An O atom (bonded to 1 In, 1 Ga and 1 Zn; 2.89 Å from the defect) at interstitial H (charge -1; as H on metal; nearest metals In at 1.9 Å, In at 2.1 Å, Ga at 3.1 Å, Ga at 3.1 Å and Zn at 3.4 Å) in reduced-density amorphous InGaZnO4 (ρ = 5.24 g cm⁻³) was studied in DFT-r2SCAN (remark: such values missed their lab check; a learned potential made the glass; usually not the lowest form at this charge), where its electric quadrupole coupling constant C_Q of the O-17 nucleus equals 4.25 MHz and its electric-field-gradient (EFG) asymmetry η equals 0.63.